DFT (PBEsol) predicts that Pb5SnS6 in P2/m has a volume of 25.3 Å³ per atom. r2SCAN meta-GGA gives a zinc atom occupying an aluminum lattice site (9-fold site) in tetragonal LaIrAl<sub>6</sub> in P4/mmm, tetragonal (1 in 24) an energy of substitution of 0.61 eV. PET-OMat-S (machine-learned potential) gives La4YCu5 in P4/mmm a Voigt–Reuss–Hill shear modulus of 20.70 GPa, an aggregate Young's modulus Y (VRH) of 55.32 GPa, a C<sub>11</sub> of 78.70 GPa, a C<sub>12</sub> of 43.52 GPa, a C<sub>13</sub> of 44.08 GPa and a C<sub>33</sub> of 86.07 GPa. HSE06 hybrid DFT gives a manganese atom occupying a magnesium lattice site in α-Mg<sub>2</sub>C<sub>3</sub> (1 in 16) a theoretical largest gap near E<sub>F</sub> of 2.094 eV, a theoretical HOMO-LUMO gap of 2.094 eV, a total magnetic moment per cell of 5 μB and a maximum local spin moment of 4.205 μB. r2SCAN meta-GGA predicts that tetragonal Hf<sub>3</sub>SnTe<sub>4</sub> in I4mm, tetragonal (remark: doubtful: it includes the strain energy of another functional's geometry) has an enthalpy of mixing ΔH<sub>mix</sub> from the P4/nmm end members HfTe and SnTe of 122.9 meV atom⁻¹. HSE06 hybrid DFT gives a neutral tellurium vacancy (site 8 of 8) in trigonal ordered Cd<sub>0.125</sub>Zn<sub>0.875</sub>Te in P3m1, trigonal (48-atom cell, from the pure elements) an E<sub>f</sub> of 3.33 eV. rVV10 predicts that a (11-20)-oriented surface of trigonal UCu<sub>2</sub>As<sub>2</sub> in P-3m1, trigonal (4.0 Å film) has an E<sub>vac</sub> − E<sub>F</sub> of 4.22 eV. HSE06 hybrid DFT predicts that orthorhombic Ta<sub>3</sub>VCo<sub>2</sub> in Fmm2, orthorhombic has a density of electronic states g(E) within roughly 0.4 eV on either side of the Fermi level of 0.637 states/eV per atom and an enthalpy of mixing ΔH<sub>mix</sub> from the I4/mcm end members Ta<sub>2</sub>Co and V<sub>2</sub>Co of 32.09 meV atom⁻¹. PBEsol+DMFT predicts that a neutral tungsten vacancy (site 3 of 3) in trigonal V<sub>2</sub>W<sub>3</sub>CN<sub>4</sub> in P3m1, trigonal (40-atom cell) has a maximum PM-phase persistent d-shell moment of 0.072 μB and a max. d-shell μ<sub>inst</sub> of 1.720 μB. r2SCAN meta-GGA gives a (0001)-oriented surface of trigonal Pt<sub>2</sub>In<sub>3</sub> in P-3m1, trigonal (11.1 Å film) a mean nearest-neighbour (NN) spacing of 2.762 Å, a film thickness (nucleus to nucleus) of 9.469 Å and a minimum distance between any two atoms of 2.711 Å. DFT (PBEsol) predicts that a (100)-oriented surface of monoclinic La<sub>8</sub>AuZn<sub>2</sub> in C2/m, monoclinic (9.0 Å film) has an E<sub>vac</sub> − E<sub>F</sub> of 3.04 eV. r2SCAN meta-GGA predicts that tetragonal Pd<sub>5</sub>Sn<sub>7</sub> in I4mm, tetragonal has a length of lattice vector a of 8.745 Å and a unit-cell parameter c of 6.616 Å.